PbFCl-type NdOCl, point defect Cl(O), at the allowed chemical potentials that minimize its formation energy | r2SCAN with HSE06 band edges (remark: further charges may be stable) | defect formation energy at mid-gap 0.18 eV
sodium silver fluoride Na4AgF5 in Immm, no. 71, point defect Cl(F), 2d position, fractional coordinates 0.5, 0, 0.5, optimal growth conditions for forming this defect | r2SCAN with HSE06 band edges | defect formation energy at mid-gap 1.20 eV
Ca2SiS4 in Pnma, no. 62, point defect V(Si), at the allowed chemical potentials that minimize its formation energy | r2SCAN with HSE06 band edges (remark: further charges may be stable) | defect formation energy at mid-gap 2.91 eV
CuAu-I ordered InGaAs2 in P-4m2, no. 115, point defect C(As), at the allowed chemical potentials that minimize its formation energy | r2SCAN+rVV10 with HSE06 band edges | defect formation energy at mid-gap 2.15 eV
rocksalt MgS, point defect F(S), at the allowed chemical potentials that minimize its formation energy | r2SCAN with HSE06 band edges | defect formation energy at mid-gap 0.29 eV
monoclinic Cu2SiS3, point defect H(i), at the allowed chemical potentials that minimize its formation energy | r2SCAN with HSE06 band edges | defect formation energy at mid-gap 1.58 eV
silver hafnium fluoride Ag2HfF6 in P-62m, no. 189, point defect V(F), 3g site at (0.66, 0, 0.5), under growth conditions most favorable to the defect | r2SCAN with HSE06 band edges | defect formation energy at mid-gap 1.25 eV
AgBi3O2(PO4)2 in P1, Bi on Ag's site, in equilibrium with the phases into which the crystal would decompose | r2SCAN with HSE06 band edges (remark: further charges may be stable) | defect formation energy at mid-gap 1.15 eV
cesium praseodymium promethium sulfide Cs3Pr2PmS6 in C2/m, no. 12, point defect V(S), 4i, frac. coords. 0.23 0 0.69, growth conditions minimizing the defect's E_form | r2SCAN+rVV10 with HSE06 band edges (remark: further charges may be stable) | defect formation energy at mid-gap -0.53 eV
CuBSe2 in Pna21, no. 33, point defect V(Se), lattice site 4a (0.11 0.14 0.61), growth environment most favourable for its incorporation | r2SCAN with HSE06 band edges (remark: further charges may be stable) | defect formation energy at mid-gap 1.64 eV
tetragonal BiOCl in P4/nmm, no. 129, point defect V(O), at the allowed chemical potentials that minimize its formation energy | r2SCAN+rVV10 with HSE06 band edges (remark: further charges may be stable) | defect formation energy at mid-gap 0.15 eV
CdCN2 in R-3m, no. 166, point defect Y(Cd), Δμ from equilibrium with the host's decomposition products | r2SCAN with HSE06 band edges | defect formation energy at mid-gap 0.30 eV